Calculated properties

1. SnSSe (C2/m), sheet, 2 layers: DFT-LDA EA 5.5 eV
2. SiSSe (P3m1), sheet, 3 layers: HSE06@PBE (remark: doubtful) EA 5.5 eV
3. C, P on a lattice site in a sheet, 1-in-32 replacement: DFT (r2SCAN) EA 4.1 eV
4. WSSe (R3m), sheet, 2 layers: PBE+D3(BJ) (remark: doubtful) EA 4.5 eV
5. ZnO (F-43m), (110) surface, 11.3 Å film: DFT (r2SCAN) EA 4.6 eV [measured: ZnO (P63mc): electron affinity 4.5 eV]
6. 4H-PbI2 (P63mc), sheet, 2 layers: PBE0@PBE EA 3.3 eV
7. (100) orthorhombic ordered Ga₀.₂Al₀.₈Sb surface (No. 44), 8.7 Å slab: rev-vdW-DF2 EA 4.1 eV
8. hexagonal diamond Sn (P63/mmc), (10-10) surface, 4.0 Å film, hydrogen-capped: DFT (PBEsol) EA 3.7 eV
9. (111) cubic Cu₂O surface (No. 224), 12.2 Å slab: DFT (PBEsol) EA 4.3 eV [measured: Cu2O (cuprite, Pn-3m): electron affinity 3.1 eV (300 K, approximate value)]
10. (112̄0) rhombohedral NaLaO₂ surface (No. 166), 5.4 Å slab: PBE+D3(BJ) EA 1.6 eV
11. (001) Ruddlesden-Popper Ba₂SnO₄ surface, 13.3 Å slab: HSE06@PBE EA 1.1 eV
12. (100) monoclinic Mg₅CdO₆ surface (No. 12), 13.9 Å slab: HSE06@PBE EA 3.1 eV
13. (112̄0) rhombohedral ordered Cd₀.₅Zn₀.₅Se₀.₅Te₀.₅ surface (No. 160), 10.9 Å slab: revPBE+D3 EA 3.7 eV
14. orthorhombic AlOCl (No. 59), two-dimensional crystal, 2L: PBE+D3 EA 2.1 eV
15. (112̄0) trigonal ordered Mg₀.₂₅Zn₀.₇₅O surface (No. 156), 4.9 Å slab: DFT (PBEsol) EA 3.9 eV
16. (112̄0) rhombohedral ordered AlP₀.₅As₀.₅ surface (No. 160), 9.9 Å slab: revTPSS EA 4.7 eV